[rev-vdW-DF2] reaction Ti(CH3CH(CH3)O)2(NH)* → Ti(CH3CH(CH3)O)(NH)* + CH3CH(CH3)O* on N/Ti-terminated TiN(100): TS Ti···O distance (bond cleavage) = 3.00 Å, magnitude of the imaginary frequency at the transition state in the rigid-slab approximation = 93 cm⁻¹, net QTAIM charge on the adsorbate in the transition state = -0.82 e, change in forward activation energy on including zero-point energy = -0.04 eV